Simulation summary

crystal & case & theory & remark & result \\
\hline
Cu2O(100) slab with 5.6 bridge-bonded OH per nm² (native Cu oxide model) & reaction O-H* + HfCl4 → O-HfCl3* + HCl at a full inhibitor layer of 3-hexyne (bound by hexyne + H* → C6H11*; 2.8 per nm²), 1.43 nm² surface unit cell, gas-phase pressure of 10 Pa & transition-state theory on optB88-vdW//r2SCAN+rVV10 & not checked against measurements; a higher saddle may lie on the way; an unconfirmed saddle; the rate leaves out the wait in a deeper state, so may be far too fast; with estimated vibrations & log10 of the net rate per site in s⁻¹, ignoring competing reactions (150 °C) 2.6; log10 of the net rate per site in s⁻¹, ignoring competing reactions (250 °C) 1.9; log10 of the net rate per site in s⁻¹, ignoring competing reactions (350 °C) 1.4 \\
Si(100)-(2×1), with one OH and one H on each dimer, and every OH on the same side of the row & reaction O-[C3H9Si]* + MoO2Cl2 → O-MoOCl2(O[C3H9Si])* at a full inhibitor layer of (dimethylamino)trimethylsilane (bound by SiMe3(NMe2) + H* → SiC3H9* + C2H7N; 3.4 per nm²), 1.18 nm² cell & r2SCAN+rVV10 & not checked against measurements; an electron may have moved between the precursor and the surface & transition-state energy (relative to the separated reactants) 2.01 eV; activation barrier (from the adsorbed state) 2.35 eV \\
bare Ir(111) surface & bis(ethylcyclopentadienyl)ruthenium adsorbed on a full inhibitor layer of (dimethylamino)trimethylsilane (bound by SiMe3(NMe2) → SiC5H14N* + ½ H2; 1.9 per nm²), less one molecule per cell,, A = 1.59 nm² per cell & transition-state theory on optB88-vdW//r2SCAN+rVV10 & not checked against measurements; with estimated vibrations & Arrhenius activation energy of molecular desorption (250 °C) 1.33 eV; log10 of the rate constant of molecular desorption in s⁻¹ (150 °C) 2.4; log10 of the rate constant of molecular desorption in s⁻¹ (250 °C) 5.5; log10 of the rate constant of molecular desorption in s⁻¹ (350 °C) 7.5 \\
bare Cu(111) surface & TiI4 adsorbed on a full inhibitor layer of butanethiol (bound by BuSH → C4H9S* + ½ H2; 6.1 per nm²), less one molecule per cell,, A = 1.48 nm² per cell & r2SCAN+rVV10 & - & shortest distance from the molecule's I to an inhibitor's H 3.12 Å; height of the precursor's Ti above the undisturbed layer's top heavy atom 2.0 Å; net Bader charge of the adsorbed molecule -0.32 e \\
amorphous Al2O3 with 7.2 OH per nm² & reaction O-H* + ZnEt2 → O-ZnEt* + C2H6 (ZnEt2 = diethylzinc) at a full inhibitor layer of aniline (bound by aniline + OH* → C6H6N* + H2O; 4.5 per nm²), 1.11 nm² cell, gas at 10 Pa & transition-state theory on HSE06-D3(BJ)//r2SCAN+rVV10 & not checked against measurements; one patch of a glass that a learned potential made; the slab has a lower form; with estimated vibrations & Arrhenius activation energy of the reaction from the adsorbed state (250 °C) 1.90 eV; log10 of the rate constant of the reaction from the adsorbed state in s⁻¹ (250 °C) -6.6; log10 of the reverse rate constant in s⁻¹ (250 °C) -13.1; log10 of the reaction probability per collision (250 °C) -19.9 \\
clean (100) surface of TiN & reaction C3H7O* + H2 → iPrOH + H* at a full inhibitor layer of isopropanol (bound by iPrOH → C3H7O* + ½ H2; 5.0 per nm²), A = 1.78 nm² per cell & r2SCAN+rVV10 & this method missed its lab check on layers' densities and losses; the reference surface relaxed to a lower form & transition-state energy (relative to the separated reactants) 0.69 eV; largest barrier from a minimum on the path itself 0.64 eV; reaction energy (from the separated reactants to the adsorbed products) 0.64 eV; reaction energy (from the separated reactants to the separated products) 1.73 eV; desorption energy of the gaseous product 1.09 eV \\
La2O3(0001) (hexagonal, hydroxylated, 10.0 OH/nm²) & reaction Ru(tmm)(CO)3 → RuC7H6O3* (in which the surface's O-H bond parts; Ru(tmm)(CO)3 = tricarbonyl(trimethylenemethane)ruthenium), 1.20 nm² surface unit cell, gas-phase pressure of 10 Pa & transition-state theory on r2SCAN+rVV10 & this method missed its lab check on sticking probabilities; includes a rearrangement of the surface; the slab has a lower form; the surface has many forms, and lower ones may exist & Arrhenius activation energy of the reaction from the adsorbed state (250 °C) 0.54 eV; log10 of the prefactor of the reaction from the adsorbed state in s⁻¹ (250 °C) 11.9; log10 of the rate constant of the reaction from the adsorbed state in s⁻¹ (250 °C) 6.6; log10 of the forward rate per site in s⁻¹, ignoring the reverse reaction (250 °C) -0.1 \\
wurtzite CoO(0001) with 5.7 bridging OH per nm² (a model of native cobalt oxide) & reaction SiMe2(NMe2)2 → SiMe2(NMe2)* + NMe2* (SiMe2(NMe2)2 = bis(dimethylamino)dimethylsilane), A = 1.40 nm² per cell & HSE06-D3(BJ)//r2SCAN+rVV10 & r2SCAN+rVV10 missed its lab check on barriers; includes a rearrangement of the surface & activation barrier (from the adsorbed state) 0.82 eV \\
bare W(110) & reaction ZrCp(NMe2)3 → C11H22N3Zr* + H* (by C-H scission; ZrCp(NMe2)3 = (cyclopentadienyl)tris(dimethylamido)zirconium) at a full inhibitor layer of aniline (bound by aniline → C6H6N* + ½ H2; 2.7 per nm²), less one molecule per cell,, 1.48 nm² cell, gas at 10 Pa & transition-state theory on optB88-vdW//r2SCAN+rVV10 & not checked against measurements; with estimated vibrations & Arrhenius activation energy of the reaction from the adsorbed state (250 °C) 0.75 eV; log10 of the rate constant of the reaction from the adsorbed state in s⁻¹ (250 °C) 5.8; log10 of the reverse rate constant in s⁻¹ (250 °C) 4.3; log10 of the reaction probability per collision (250 °C) -3.8 \\
OH-terminated monoclinic HfO2(-111) (2.3 terminal and 2.3 bridging OH nm⁻²) & bis(ethylcyclopentadienyl)ruthenium adsorbed on a full inhibitor layer of aniline (bound by aniline + OH* → C6H6N* + H2O; 4.6 per nm²), less one molecule per cell,, A = 1.31 nm² per cell & transition-state theory on r2SCAN+rVV10 & not checked against measurements; with estimated vibrations & Arrhenius activation energy of molecular desorption (250 °C) 0.70 eV; log10 of the prefactor of molecular desorption in s⁻¹ (250 °C) 18.2; log10 of the rate constant of molecular desorption in s⁻¹ (150 °C) 9.8; log10 of the rate constant of molecular desorption in s⁻¹ (250 °C) 11.5; log10 of the rate constant of molecular desorption in s⁻¹ (350 °C) 12.5 \\
amorphous MoO3 slab with a surface OH density of 4.1 per nm², modeling the native oxide on molybdenum & reaction Ru(EtCp)2 → C14H17Ru* + H* (by C-H scission; Ru(EtCp)2 = bis(ethylcyclopentadienyl)ruthenium) at a full inhibitor layer of bis(dimethylamino)dimethylsilane (bound by SiMe2(NMe2)2 + H* → SiC4H12N* + C2H7N; 2.0 per nm²), 1.46 nm² surface unit cell, gas-phase pressure of 10 Pa & transition-state theory on rev-vdW-DF2//r2SCAN+rVV10 & not checked against measurements; a structure isn't fully relaxed; from a constrained structure, not a true saddle; its electronic state is in doubt; one patch of a glass that a learned potential made; the product can fall back, so it assumes a further step that takes 1 s; with estimated vibrations & log10 of the net rate per site in s⁻¹, ignoring competing reactions (150 °C) -15.0; log10 of the net rate per site in s⁻¹, ignoring competing reactions (250 °C) -13.2; log10 of the net rate per site in s⁻¹, ignoring competing reactions (350 °C) -13.3 \\
bare Ru(0001) surface & reaction Ru(EtCp)2 → C14H17Ru* + H* (by C-H scission; Ru(EtCp)2 = bis(ethylcyclopentadienyl)ruthenium) at a full inhibitor layer of (tert-butyl)(dimethylamino)dimethylsilane (bound by SiMe2(tBu)(NMe2) → SiC8H20N* + ½ H2; 1.9 per nm²), less one molecule per cell,, 1.57 nm² surface unit cell, gas-phase pressure of 10 Pa & transition-state theory on optB88-vdW//r2SCAN+rVV10 & not checked against measurements; an unconfirmed saddle; the inhibitors move aside, over an unknown barrier; with estimated vibrations & Arrhenius activation energy of the reaction from the adsorbed state (250 °C) 0.38 eV; log10 of the rate constant of the reaction from the adsorbed state in s⁻¹ (250 °C) 9.5; log10 of the reverse rate constant in s⁻¹ (250 °C) 6.4; log10 of the reaction probability per collision (250 °C) 0.0 \\
bare Mo(110) surface & reaction [C8H18O3P]* + Mo(CO)6 → [C8H18O3P]Mo(CO)5* + CO at a full inhibitor layer of octylphosphonic acid (bound by OctPO3H2 → PC8H18O3* + ½ H2; 5.9 per nm²), A = 1.54 nm² per cell & rev-vdW-DF2//r2SCAN+rVV10 & not checked against measurements; from a constrained structure, not a true saddle & transition-state energy (relative to the separated reactants) 11.95 eV; activation barrier (from the adsorbed state) 12.25 eV \\
amorphous SiO2 with 4.1 OH per nm² & reaction OH* + Si(nBu)(OH)3 → C4H11O3Si* + H2O (Si(nBu)(OH)3 = butyltrihydroxysilane), 1.45 nm² cell, gas at 10 Pa & transition-state theory on optB88-vdW//r2SCAN+rVV10 & r2SCAN+rVV10 missed its lab check on sticking probabilities; a higher saddle may lie on the way; one patch of a glass that a learned potential made; the adsorbed and transition states count from slightly different forms of the surface; the reference surface relaxed to a lower form; the slab has a lower form & log10 of the rate constant of the reaction from the adsorbed state in s⁻¹ (250 °C) -1.5 \\
β-phase Si3N4 (0001) facet with areal densities [Si-H] = 6.0 nm⁻² and [NH] = 6.0 nm⁻² & reaction Si-H* + HfCp(NMe2)3 → Si-NMe2* + HfH(C5H5)(NMe2)2 (HfCp(NMe2)3 = (cyclopentadienyl)tris(dimethylamido)hafnium), A = 1.50 nm² per cell & r2SCAN+rVV10 & - & Bader charge of the reacting Si atom at the transition state 3.09 e; Bader charge of the reacting H atom at the transition state -0.58 e; Bader charge of the reacting Hf atom at the transition state 2.34 e; Bader charge of the reacting N atom at the transition state -1.40 e \\
OH-terminated amorphous TiO2 (4.1 OH nm⁻²) & reaction O-[C3H9Si]* + TiCl4 → O-TiCl3* + [C3H9Si]Cl at a full inhibitor layer of (dimethylamino)trimethylsilane (bound by SiMe3(NMe2) + H* → SiC3H9* + C2H7N; 3.4 per nm²), A = 1.46 nm² per cell & HSE06-D3(BJ)//r2SCAN+rVV10 & not checked against measurements; one patch of a glass that a learned potential made & transition-state energy (relative to the separated reactants) 0.10 eV; activation barrier (from the adsorbed state) 1.40 eV; reaction energy (from the separated reactants to the adsorbed products) -1.17 eV; reaction energy (from the separated reactants to the separated products) -0.66 eV \\
disordered RuO2/Ru(0001) with 3.8 OH nm⁻², a stand-in for ruthenium's native oxide & bis(ethylcyclopentadienyl)ruthenium adsorbed on a full inhibitor layer of butylphosphonic acid (bound by BuPO3H2 + OH* → PC4H10O3* + H2O; 3.8 per nm²), less one molecule per cell,, A = 1.57 nm² per cell & r2SCAN+rVV10 & not checked against measurements; its electronic state is in doubt; one patch of a glass that a learned potential made; the reference layer relaxed to a lower form & molecular adsorption energy (negative if bound) -0.92 eV \\
Si0.5Ge0.5(100), with OH on each dimer's Si and H on its Ge, on alternate sides of the row & reaction O-H* + Hf(NMe2)4 → O-Hf(NMe2)3* + HNMe2 (Hf(NMe2)4 = tetrakis(dimethylamido)hafnium), 1.22 nm² cell, gas at 10 Pa & transition-state theory on r2SCAN+rVV10 & this method missed its lab check on sticking probabilities; an upper limit; no saddle was found; one random arrangement of the alloy & log10 of the net rate per site in s⁻¹, ignoring competing reactions (150 °C) 4.1; log10 of the net rate per site in s⁻¹, ignoring competing reactions (250 °C) 4.1; log10 of the net rate per site in s⁻¹, ignoring competing reactions (350 °C) 4.0; log10 of the net rate per site in s⁻¹, ignoring competing reactions (450 °C) 4.0 \\
clean (110) surface of NiAl & reaction [C4H9S]* + MoO2Cl2 → Cl* + [C4H9S]MoO2Cl at a full inhibitor layer of butanethiol (bound by BuSH → C4H9S* + ½ H2; 6.5 per nm²), less one molecule per cell,, A = 0.92 nm² per cell & r2SCAN+rVV10 & not checked against measurements; from a constrained structure, not a true saddle; the products lie above the transition state; the reference layer relaxed to a lower form; the top may be a constrained point on the way into the layer & transition-state energy (relative to the separated reactants) -0.76 eV \\